{"compound": "ordered Ge0.4Si0.6 (110)", "space_group": "C2/c, No. 15", "system": "9.4 Å film, hydrogen-capped", "method": "LAK", "remark": "doubtful: it includes the strain energy of another functional's geometry", "surface energy relative to the bulk and H2 molecules [J/m²]": 0.194}
{"compound": "Ge2Si (001)", "space_group": "C2, No. 5", "system": "12.1 Å film, hydrogen-capped", "method": "WC", "remark": "doubtful: it includes the strain energy of another functional's geometry", "surface energy relative to the bulk and H2 molecules [J/m²]": 0.410}
{"compound": "ordered Sn0.5Ge0.25Si0.25 (100)", "space_group": "Ama2, No. 40", "system": "8.5 Å film, hydrogen-capped", "method": "r2SCAN meta-GGA", "surface energy relative to the bulk and H2 molecules [J/m²]": 0.199}
{"compound": "ordered Sn0.25Ge0.75 (110)", "space_group": "Pmm2, No. 25", "system": "10.6 Å film, hydrogen-capped", "method": "DFT (PBEsol)", "surface energy relative to the bulk and H2 molecules [J/m²]": 0.433}
{"compound": "ordered Si0.5Ge0.25Sn0.25 (010)", "space_group": "Fmm2, No. 42", "system": "4.8 Å film, hydrogen-capped", "method": "DFT (PBEsol)", "surface energy relative to the bulk and H2 molecules [J/m²]": 0.286}
{"compound": "Ge", "space_group": "P42/mnm", "system": "(101) surface, 9.7 Å film, hydrogen-capped", "method": "DFT-LDA", "remark": "doubtful: it includes the strain energy of another functional's geometry", "surface energy relative to the bulk and H2 molecules [J/m²]": 0.165}
{"compound": "GeSi5 (010)", "space_group": "P21/m, No. 11", "system": "5.8 Å film, hydrogen-capped", "method": "mBEEF", "remark": "doubtful: it includes the strain energy of another functional's geometry", "surface energy relative to the bulk and H2 molecules [J/m²]": 0.083}
{"compound": "diamond cubic elemental tin (311)", "system": "5.9 Å film, hydrogen-capped", "method": "r2SCAN meta-GGA", "surface energy relative to the bulk and H2 molecules [J/m²]": 0.586}
{"compound": "Ge5Si (100)", "space_group": "P21, No. 4", "system": "11.8 Å film, hydrogen-capped", "method": "GAM", "remark": "doubtful: it includes the strain energy of another functional's geometry", "surface energy relative to the bulk and H2 molecules [J/m²]": 0.186}
{"compound": "ordered Sn0.25Si0.25Ge0.5 (010)", "space_group": "Pmc21, No. 26", "system": "21.3 Å film, hydrogen-capped", "method": "optB86b-vdW", "remark": "doubtful: it includes the strain energy of another functional's geometry", "surface energy relative to the bulk and H2 molecules [J/m²]": 0.595}
{"compound": "ordered Ge0.8Si0.2 (001)", "space_group": "I41/amd, No. 141", "system": "14.0 Å film, hydrogen-capped", "method": "MACE-MPA-0 (machine-learned potential)", "surface energy relative to the bulk and H2 molecules [J/m²]": 0.559}
{"compound": "elemental silicon (010)", "space_group": "P21/m, No. 11", "system": "9.6 Å film, hydrogen-capped", "method": "r2SCAN meta-GGA", "remark": "doubtful: the cell isn't fully relaxed", "surface energy relative to the bulk and H2 molecules [J/m²]": 0.099}
{"compound": "ordered Si0.5Sn0.5 (001)", "space_group": "Fmmm, No. 69", "system": "21.9 Å film, hydrogen-capped", "method": "rev-vdW-DF2", "remark": "doubtful: it includes the strain energy of another functional's geometry", "surface energy relative to the bulk and H2 molecules [J/m²]": 0.883}
{"compound": "SnGe2 (110)", "space_group": "Imma, No. 74", "system": "8.0 Å film, hydrogen-capped", "method": "DFT (PBEsol)", "surface energy relative to the bulk and H2 molecules [J/m²]": 0.381}
{"compound": "Sn3Ge2Si", "space_group": "Cm", "system": "(010) surface, 4.3 Å film, hydrogen-capped", "method": "PET-OMAD-S (machine-learned potential)", "surface energy relative to the bulk and H2 molecules [J/m²]": 0.359}
{"compound": "SiGe", "space_group": "Pnnm", "system": "(010) surface, 11.8 Å film, hydrogen-capped", "method": "r2SCAN meta-GGA", "surface energy relative to the bulk and H2 molecules [J/m²]": 0.228}
{"compound": "Sn2SiGe3 (100)", "space_group": "I-4m2, No. 119", "system": "6.3 Å film, hydrogen-capped", "method": "DFT (PBEsol)", "surface energy relative to the bulk and H2 molecules [J/m²]": 0.331}
{"compound": "ordered Sn0.2Ge0.4Si0.4 (100)", "space_group": "C2/m, No. 12", "system": "10.1 Å film, hydrogen-capped", "method": "DFT-LDA", "remark": "doubtful: it includes the strain energy of another functional's geometry", "surface energy relative to the bulk and H2 molecules [J/m²]": 0.310}
{"compound": "ordered Ge0.25Si0.75 (001)", "space_group": "Pmmn, No. 59", "system": "5.5 Å film, hydrogen-capped", "method": "DFT (PBEsol)", "remark": "doubtful: the cell's symmetry or starting geometry may have kept it from a lower structure", "surface energy relative to the bulk and H2 molecules [J/m²]": 0.547}
{"compound": "SnGeSi4 (100)", "space_group": "I-4m2, No. 119", "system": "8.0 Å film, hydrogen-capped", "method": "r2SCAN meta-GGA", "surface energy relative to the bulk and H2 molecules [J/m²]": 0.188}
{"compound": "ordered Sn0.5Ge0.5 (001)", "space_group": "Pmma, No. 51", "system": "6.2 Å film, hydrogen-capped", "method": "optPBE-vdW", "remark": "doubtful: it includes the strain energy of another functional's geometry", "surface energy relative to the bulk and H2 molecules [J/m²]": 0.962}
{"compound": "GeSi2 (010)", "space_group": "P21/m, No. 11", "system": "7.8 Å film, hydrogen-capped", "method": "SevenNet-0 (machine-learned potential)", "surface energy relative to the bulk and H2 molecules [J/m²]": 0.077}
{"compound": "SnGe5 (010)", "space_group": "P21/m, No. 11", "system": "8.2 Å film, hydrogen-capped", "method": "MS0", "remark": "doubtful: it includes the strain energy of another functional's geometry", "surface energy relative to the bulk and H2 molecules [J/m²]": 0.180}
{"compound": "Sn3Ge4 (100)", "space_group": "C2/m, No. 12", "system": "14.1 Å film, hydrogen-capped", "method": "DFT-LDA", "remark": "doubtful: it includes the strain energy of another functional's geometry", "surface energy relative to the bulk and H2 molecules [J/m²]": 0.265}
{"compound": "SnGe4C (100)", "space_group": "I-4m2, No. 119", "system": "3.8 Å film, hydrogen-capped", "method": "r2SCAN+SOC", "remark": "doubtful: it includes the strain energy of another functional's geometry", "surface energy relative to the bulk and H2 molecules [J/m²]": -0.058}